compound  space group  theory  formation energy [eV per atom]
Ba24VSi7O40  I-4m2  r2SCAN0  -3.17
Zr15TiO32  P1  r2SCAN0  -3.78
Bi2SnSe4  R-3m  HSE06+D3  -0.43
BaHgO2  R-3m  HSE06+D3  -1.70